Computed values

We ran DFT (PBE) on a (100) slab of Th2S3-type titanium sesquioxide in #62 (7.9 Å film) and found that its mean NN distance is 1.962 angstrom, its vertical distance between the film's topmost and bottommost nuclei is 7.993 angstrom and its closest atom–atom distance is 1.836 angstrom.

When a (100) slab of monoclinic tungsten diphosphide in #12 (3.7 Å film) is calculated with DFT (PBE), the mean NN distance is 2.438 angstrom, the vertical distance between the film's topmost and bottommost nuclei is 1.939 angstrom and the closest atom–atom distance is 2.434 angstrom.